Q: What does optB88-vdW//rev-vdW-DF2 give for SiBr3 adsorbed on Si-terminated tetragonal MoSi2(112) (remark: the same calculation in rev-vdW-DF2 missed its lab check)?
A: The formation energy (gas-phase references: HBr, SiH₄, H₂) is -3.74 eV.

Q: What does DFT (PBEsol) give for the Rh adatom on fcc Rh(110) (surface reconstruction not considered) (remark: not checked against measurements)?
A: The E_form vs. bulk is 0.62 eV.

Q: What does optB88-vdW//rev-vdW-DF2 give for adsorbed CHNH on the silicon-terminated (210) surface of HfSi (indexed with b < c < a) (remark: the same calculation in rev-vdW-DF2 missed its lab check)?
A: The formation energy (gas-phase references: CH₄, NH₃, H₂) is 0.92 eV.

Task: estimate the HSE06 (relaxed in HSE06) result for oxygen interstitial (O_i) in a-InGaZnO₄ quenched at a rate of 270 K/ps (at a site where it rests at charge 0 as a peroxide ion, with O bonded to Ga at 2.05 Å, and O bonded to Zn at 1.98 Å, In at 2.28 Å, In at 2.29 Å, Fermi level at the conduction band minimum, against ½O2) (remark: a learned potential made the glass; not checked against measurements, and a related check on crystals missed; one site in one model; includes a lasting rearrangement of the glass).
Answer: defect formation energy E^f[X^q] for q = -2 -1.14 eV

Task: estimate the r2SCAN+rVV10//rev-vdW-DF2 result for N(CH₃)₂ surface species on an Al₃Ti(110) slab with aluminum termination (remark: the same calculation in rev-vdW-DF2 missed its lab check).
Answer: formation energy (gas-phase references: CH₄, NH₃, H₂) 0.95 eV

Q: What does r2SCAN+rVV10//rev-vdW-DF2 give for cyclo[CH2CH2CHCHCH] adsorbed on Si/Ti-terminated C54-TiSi2(131) (axes a < b < c) (remark: the same calculation in rev-vdW-DF2 missed its lab check)?
A: The ΔE_form (ref. CH₄(g) and H₂(g)) is 4.64 eV.

Q: What does RPBE//rev-vdW-DF2 give for atomic Al adsorbed on Al-terminated θ-CuAl2(001) precovered with 10.9 Al per nm² (surface cell area 1.46 nm²) (remark: the same calculation in rev-vdW-DF2 missed its lab check on clean surfaces; an adsorbed state may be short-lived)?
A: The formation energy relative to Al(s) is -0.04 eV and the change in adsorbate binding energy from the clean surface (positive = weakened, negative = strengthened) is -0.08 eV.

Q: What does rev-vdW-DF2 give for the PF₂/Mo(110) adsorption system (remark: this method missed its lab check)?
A: The formation energy (gas-phase references: HF, PH₃, H₂) is -2.69 eV.

Q: What does rev-vdW-DF2 give for the RuCl(CO)/Ru(0001) adsorption system (remark: this method missed its lab check)?
A: The formation energy with Ru(s), CH₄(g), H₂O(g), HCl(g) and H₂(g) as reference species is 0.39 eV.

Task: estimate the DFT (r2SCAN) result for one added water molecule (whole or as two hydroxyls) in amorphous In-Ga oxide (In:Ga = 1:1) (at a site beside a void where it rests at charge 0 as two hydroxyls, with O bonded to In at 2.12 Å, In at 2.17 Å, and O bonded to Ga at 1.99 Å, Ga at 2.09 Å, In at 2.27 Å, Fermi level at the conduction band minimum, against water vapour) (remark: a learned potential made the glass; not checked against measurements, and a related check on crystals missed; without dispersion; one site in one model; includes a lasting rearrangement of the glass).
Answer: defect formation energy E^f[X^q] for q = 0 -0.94 eV

Q: What does rev-vdW-DF2 give for SiHF₂ on the Si-terminated PtSi(011) surface (axes b < a < c) (remark: this method missed its lab check)?
A: The formation energy (gas-phase references: HF, SiH₄, H₂) is -3.29 eV.

Task: estimate the RPBE//rev-vdW-DF2 result for CH3C(C)(CH3)NH2 adsorbed on Co(0001) (remark: the same calculation in rev-vdW-DF2 missed its lab check).
Answer: formation energy (gas-phase references: CH₄, NH₃, H₂) 4.62 eV

Task: estimate the rev-vdW-DF2 result for W(CH3)3 adsorbed on W(110) (remark: this method missed its lab check).
Answer: formation energy relative to W(s), CH₄(g) and H₂(g) 1.56 eV

Task: estimate the rev-vdW-DF2 result for Al(iPr-amd) adsorbed on Al/Co-terminated CoAl(110) (iPr-amd: N,N'-diisopropylacetamidinate) (remark: this method missed its lab check).
Answer: reaction energy to form it from solid aluminum and gaseous CH₄, NH₃ and H₂ 3.66 eV

Task: estimate the r2SCAN+rVV10//rev-vdW-DF2 result for NiCp adsorbed on Al/Ni-terminated NiAl(110) precovered with 1.8 Ni(Cp) per nm² (surface cell area 1.64 nm²) (remark: the same calculation in rev-vdW-DF2 missed its lab check on clean surfaces).
Answer: formation energy relative to Ni(s), CH₄(g) and H₂(g) 5.75 eV

Task: estimate the r2SCAN+rVV10//rev-vdW-DF2 result for Ru(cyclo[CCHCHCHCH])Cp adsorbed on Ru/Si-terminated CsCl-type RuSi(110) (remark: the same calculation in rev-vdW-DF2 missed its lab check).
Answer: formation energy relative to Ru(s), CH₄(g) and H₂(g) 11.93 eV